When Cs₂TeBr [Cmcm, No. 63] is calculated with HSE06, the calculated band gap is 0.00 eV.
We ran r2SCAN on Sr₃Pt₂ [R3̄, No. 148] and found that its colour CIELAB (L*) is 69, its colour CIELAB (a*) is 1, its colour CIELAB (b*) is 2 and its colour CIELAB (C*) is 2.
When Sr₂AgF₆ [P1̄, No. 2] is calculated with r2SCAN, the electron mass (at 12° from [101]) is 4.7 m_e, the electron mass (at 8° from [110]) is 11 m_e and the electron mass (at 13° from [1−1−1]) is 35 m_e.
When Sr2PtSn [P21/m] is calculated with r2SCAN, the interband ε2 (3 eV) is 9.7 and the interband ε2 (5 eV) is 6.2.